{"compound": "trigonal BiSeSn", "space_group": "P3m1, No. 156", "method": "HSE06", "theoretical smallest direct gap [eV]": 0.40, "theoretical SOC-corrected band gap [eV]": 0.00}
{"compound": "trigonal F₆MnRa₂", "space_group": "P-3m1, No. 164", "method": "HSE06", "theoretical smallest direct gap [eV]": 5.40, "theoretical SOC-corrected band gap [eV]": 5.41}